crystal  space group  case  method  remark  computed energy band gap [eV]
Bi3SbTe6  R-3m  at 4 GPa  r2SCAN+rVV10  -  0.29
monoclinic In$_{4}$GaSb$_{2}$As$_{3}$  Cm  (100) biaxial strain, ε = -1%  HSE06  -  0.22
dimorphite (tetraarsenic trisulfide)  -  (001) biaxial strain, ε = -1%  SCAN  doubtful: the cell may not be fully relaxed  2.29
orthorhombic Zr$_{2}$CrHf$_{2}$Mn  Cmcm  lattice parameters set to Zr$_{2}$CrTi$_{2}$Mn values  HSE06  doubtful: it relaxed to a cell whose proportions differ from the given one's by over 8%  0.00
triclinic C$_{10}$H$_{10}$Cl$_{2}$HgN$_{6}$O$_{2}$  P$\bar{1}$  at 1.5 GPa  HSE06+D3  -  3.47
trigonal PbHgSeTe  P3m1  lattice parameters set to CdHgSeTe values  HSE06  -  0.39
orthorhombic V$_{2}$WSi$_{6}$  C222  ε_[001] = -2%, uniaxial  r2SCAN  -  0.00
orthorhombic Ta$_{3}$Pd  Cmmm  at 8 GPa  HSE06  -  0.00
trigonal Ga$_{4}$AlBAs$_{6}$  P3m1  (11$\bar{2}$0) biaxial strain, ε = +2%  vdW-DF2  -  0.00
triclinic C$_{8}$H$_{6}$N$_{2}$O$_{2}$Te$_{4}$  P$\bar{1}$  (010) biaxial strain, ε = +2%  HSEsol  doubtful: the k-mesh, or the interpolation on it, may be too coarse  0.23
tetragonal HgTa$_{2}$O$_{6}$  P4$_{2}$/mnm  -  HSE06  -  3.94
B19 TiPd  Pmma  -0.5% uniaxial strain along [001]  HSE06  -  0.00
trigonal MoSn$_{2}$S$_{4}$Se$_{2}$  P$\bar{3}$m1  -  HSE06  -  0.00
monoclinic GaAl$_{6}$NAs$_{6}$  Cm  lattice parameters set to GaAl$_{6}$NP$_{6}$ values  HSE06  -  1.06
BeZnSnGeP4  C2  -  HSE06  -  1.73
monoclinic barium carbide  C2/c  -  HSE06  -  3.29